Ti₂ZrHfN₄ in R3m, +2% biaxial strain in the (0001) plane; DFT-PBE; strain along the (0001) plane normal: -1.487 %
Ni₂Co₄Rh in R3m, +1.5% biaxial strain in the (0001) plane; DFT-PBE; strain along the (0001) plane normal: -0.870 %
barium manganese trioxide in R3m, +4.5% biaxial strain in the (0001) plane; DFT-r2SCAN; strain along the (0001) plane normal: -1.480 %
Zn₆SeS₂Te₃ in P31m, +0.8% biaxial strain in the (0001) plane; DFT-PBEsol; strain along the (0001) plane normal: -0.459 %
SnTiCd₂O₆ in R3, +2% biaxial strain in the (0001) plane; DFT-r2SCAN; strain along the (0001) plane normal: -2.030 %
ReMoS₃Te in P3m1, -1.5% biaxial strain in the (0001) plane; PBE+D3(BJ); strain along the (0001) plane normal: 0.829 %
LuTlPI in R3m, -1.2% biaxial strain in the (0001) plane; PBE+D3(BJ); strain along the (0001) plane normal: 0.898 %
FeB₂N₃ in R32, -0.8% biaxial strain in the (0001) plane; rev-vdW-DF2; strain along the (0001) plane normal: 0.665 %
CSi7 in R3, +1.6% biaxial strain in the (0001) plane; DFT-PBEsol; strain along the (0001) plane normal: -0.870 %
In3GaTe2Se2 in P3m1, +2% biaxial strain in the (0001) plane; PBE+D3(BJ); strain along the (0001) plane normal: -1.727 %
ScAlO3 in R3c, -0.8% biaxial strain in the (0001) plane; DFT (LDA); strain along the (0001) plane normal: 0.674 %
LaY4N5 in R-3m, +1% biaxial strain in the (0001) plane; DFT-PBE; strain along the (0001) plane normal: -0.512 %
Ti4AlN3 in P63/mmc, +3% biaxial strain in the (0001) plane; DFT-PBEsol; strain along the (0001) plane normal: -1.685 %
Zn₄Cd₃MgO₈ in P3m1, +2% biaxial strain in the (0001) plane; DFT-PBEsol; strain along the (0001) plane normal: -2.239 %
MoSeTe in P-6m2, -2% biaxial strain in the (0001) plane; rev-vdW-DF2; strain along the (0001) plane normal: 1.033 %
Co₃Ru in R3̄m, -3% biaxial strain in the (0001) plane; DFT-PBEsol; strain along the (0001) plane normal: 1.678 %
In₇P₆As in R3m, +1.6% biaxial strain in the (0001) plane; DFT-PBEsol; strain along the (0001) plane normal: -0.948 %
ReTiS₂Se₂ in P6̄m2, -2.25% biaxial strain in the (0001) plane; PBE+D3(BJ); strain along the (0001) plane normal: 0.940 %
Al₂Ga₂Sb₃P in P3m1, -3% biaxial strain in the (0001) plane; DFT-PBEsol; strain along the (0001) plane normal: 1.463 %
Be₃CS in P3m1, -1.2% biaxial strain in the (0001) plane; PBE+D3(BJ); strain along the (0001) plane normal: -0.325 %
Mo₄STe₇ in P3m1, +1.2% biaxial strain in the (0001) plane; rev-vdW-DF2; strain along the (0001) plane normal: -0.596 %
SnSSe in P3̄m1, -2.4% biaxial strain in the (0001) plane; PBE+D3(BJ); strain along the (0001) plane normal: 2.205 %
KBiTe2 in R-3m, +0.8% biaxial strain in the (0001) plane; DFT-PBE; strain along the (0001) plane normal: -0.679 %
Si₅C₃Ge₂ in R3m, +2% biaxial strain in the (0001) plane; DFT-PBE; strain along the (0001) plane normal: -1.348 %